Computed values

crystal & system & method & remark & result \\
\hline
atomic H on the N-terminated ε-TaN(10-11) surface & H coverage 1.2 atoms/nm², lowest-energy site & RPBE on rescaled rev-vdW-DF2 geometries & the same calculation in rev-vdW-DF2 missed its lab check on pure metals & reaction energy for 1/2 H2(g) → H(ads) (negative means exothermic) -0.80 eV \\
one Ar atom interacting with a free-standing 1H-MoSe2 monolayer containing one V_Se on its top face & - & RPBE-D3(0) on r2SCAN+rVV10 geometries & r2SCAN+rVV10 missed its lab check on the few such cases measured & E_ads in the upper-side physisorption well (negative = bound) -0.142 eV; adsorption energy (in its physisorption well on the way out below, negative if bound) -0.093 eV \\
clean (11-20) surface of InN & reaction InCH3(g) → InCH3* (adsorption of a growth species), surface supercell of 1.40 nm² & ωB97M-V//r2SCAN+rVV10 & not checked against measurements & adsorption energy E_ads (negative if bound) -2.40 eV \\
P/WSi2(112) (tetragonal, Si-terminated) & P coverage 1.2 atoms/nm², lowest-energy site & RPBE on rescaled rev-vdW-DF2 geometries & the same calculation in rev-vdW-DF2 missed its lab check on pure metals & ΔE_P = E(P*) + (3/2) E(H2, gas) − E(*) − E(PH3, gas) -0.73 eV \\
B adsorbed on Cu(100) & B coverage 1.7 atoms/nm², lowest-energy site & r2SCAN+rVV10 on rescaled rev-vdW-DF2 geometries & the same calculation in rev-vdW-DF2 missed its lab check on pure metals & ΔE_B = E(B*) + (3/2) E(H2, gas) − E(*) − E(BH3, gas) -0.15 eV \\
clean (110) surface of InSb & reaction GaCl(g) → GaCl* (adsorption of a growth species), surface supercell of 1.80 nm² & r2SCAN+rVV10 & not checked against measurements & adsorption energy E_ads (negative if bound) -1.27 eV \\
clean (110) surface of GaSb & reaction GaCl(g) → GaCl* (adsorption of a growth species), surface supercell of 1.58 nm² & rev-vdW-DF2//r2SCAN+rVV10 & not checked against measurements & adsorption energy E_ads (negative if bound) -1.11 eV \\
H adsorbed on Ti(0001) & H coverage 1.9 atoms/nm², lowest-energy site & BEEF-vdW on rescaled rev-vdW-DF2 geometries & the same calculation in rev-vdW-DF2 missed its lab check on pure metals; magnetic, but relaxed without spin & reaction energy for 1/2 H2(g) → H(ads) (negative means exothermic) -0.98 eV \\
P adsorbed on Pd(111) & P coverage 1.7 atoms/nm², lowest-energy site & BEEF-vdW on rescaled rev-vdW-DF2 geometries & the same calculation in rev-vdW-DF2 missed its lab check on pure metals & ΔE_P = E(P*) + (3/2) E(H2, gas) − E(*) − E(PH3, gas) -1.72 eV \\
one He atom on free-standing pristine monolayer 1H-MoTe2 & - & HSE06-D3(BJ) on r2SCAN+rVV10 geometries & r2SCAN+rVV10 missed its lab check on the few such cases measured & energy of physisorption (negative if energetically favourable) -0.009 eV; energy at the in-pore minimum relative to the free gas 3.00 eV \\
pristine AlAs(110) & reaction P2(g) → P2* (adsorption of a growth species), simulation cell of area 1.36 nm² & HSE06-D3(BJ)//r2SCAN+rVV10 & not checked against measurements & adsorption energy (negative if bound) -1.38 eV \\
AlN(000-1) surface with hydrogen adatoms & reaction GaCl(g) → GaCl* (adsorption of a growth species), 3/4 ML H, 1.00 nm² supercell & rev-vdW-DF2//r2SCAN+rVV10 & not checked against measurements & adsorption energy E_ads (negative if bound) -1.26 eV \\
atomic P on the ferromagnetic Ni(100) surface & P coverage 1.8 atoms/nm², lowest-energy site & RPBE on rescaled rev-vdW-DF2 geometries & the same calculation in rev-vdW-DF2 missed its lab check on pure metals & ΔE_P = E(P*) + (3/2) E(H2, gas) − E(*) − E(PH3, gas) -1.97 eV \\
one N2 molecule on free-standing graphene with a divacancy whose 4 rim atoms are replaced by N & - & HSE06-D3(BJ) on r2SCAN+rVV10 geometries & r2SCAN+rVV10 missed its lab check on the few such cases measured & energy of physisorption (negative if energetically favourable) -0.161 eV \\
clean (110) surface of InAs & reaction InCl(g) → InCl* (adsorption of a growth species), surface supercell of 1.57 nm² & RPBE//r2SCAN+rVV10 & not checked against measurements & adsorption energy E_ads (negative if bound) -0.53 eV \\
atomic Si on the stepped Ru(10-15) surface & Si coverage 1.0 atoms/nm², lowest-energy site & BEEF-vdW on rescaled rev-vdW-DF2 geometries & the same calculation in rev-vdW-DF2 missed its lab check on pure metals & E_ads(Si) referenced to Si(s), negative if exothermic -1.89 eV \\
one He atom on free-standing monolayer 1H-MoS2 with a vacancy of one Mo and three of its S neighbours (cut from the upper face) & - & RPBE-D3(0) on r2SCAN+rVV10 geometries & r2SCAN+rVV10 missed its lab check on the few such cases measured; the defect has reconstructed, with an atom moved to another site & E_ads in the upper-side physisorption well (negative = bound) -0.028 eV \\
atomic S on the ferromagnetic Co(0001) surface & 2.1 S atoms/nm², most stable site & RPBE on rescaled rev-vdW-DF2 geometries & the same calculation in rev-vdW-DF2 missed its lab check on pure metals & reaction energy for H2S(g) → S(ads) + H2(g) (negative if exothermic) -1.56 eV \\
one Ne atom on free-standing monolayer h-BN with a 13-atom hole (the three rings about one B) whose 9 rim atoms each carry one H & - & rev-vdW-DF2 on r2SCAN+rVV10 geometries & r2SCAN+rVV10 missed its lab check on the few such cases measured & energy of physisorption (negative if energetically favourable) -0.052 eV \\
atomic S on the Si-terminated C49-TiSi2(021) surface & axes a < c < b, 1.2 S atoms/nm², most stable site & r2SCAN+rVV10 on rescaled rev-vdW-DF2 geometries & the same calculation in rev-vdW-DF2 missed its lab check on pure metals; the real surface would probably be partly covered by its own adatoms & reaction energy for H2S(g) → S(ads) + H2(g) (negative if exothermic) -1.93 eV \\
P(ads) on the Sc-terminated (010) face of ScSi & cell axes with c < a < b, P density 1.7 nm⁻², most stable configuration & RPBE on rescaled rev-vdW-DF2 geometries & the same calculation in rev-vdW-DF2 missed its lab check on pure metals & ΔE_P = E(P*) + (3/2) E(H2, gas) − E(*) − E(PH3, gas) -1.58 eV \\
one Ne atom on free-standing monolayer 1H-WS2 with a vacancy of one W and three of its S neighbours (cut from the upper face) & - & HSE06-D3(BJ) on r2SCAN+rVV10 geometries & r2SCAN+rVV10 missed its lab check on the few such cases measured; the defect has reconstructed, with an atom moved to another site & E_ads in the upper-side physisorption well (negative = bound) -0.054 eV; adsorption energy (in its physisorption well on the way out below, negative if bound) -0.057 eV \\